compound  symmetry  theory  remark  bulk modulus [GPa]
TiIr3  P63/mmc  PET-MAD-S 1.6 (machine-learned potential)  -  261
monoclinic Y₄CSeS₂  P2/m  PBEsol  -  100
monoclinic Rh₄Ni  C2/m  r2SCAN  doubtful  262
AlIn5P2As3Sb  Pm  r2SCAN  -  61
monoclinic MgZn₃STe₃  Pm  MACE-MPA-0 (machine-learned potential)  -  44
rhombohedral HfZr₇V₆Fe₆W₄  R3m  MACE-MPA-0 (machine-learned potential)  -  152
GdCoPb2Si  Fmm2  PET-OMat-S (machine-learned potential)  -  71
Ta2Ru5Co  P4/mmm  PBEsol  -  299
Zr2PtNi  Pmn21  r2SCAN  -  161
monoclinic ordered In₀.₄Al₀.₆As  Cm  PET-MAD-S 1.6 (machine-learned potential)  -  63
monoclinic ZrTeS₄  C2/m  PET-MAD-S 1.6+D3(BJ) (machine-learned potential)  -  32
orthorhombic Ni₅In  Cmmm  PET-OMat-S (machine-learned potential)  -  169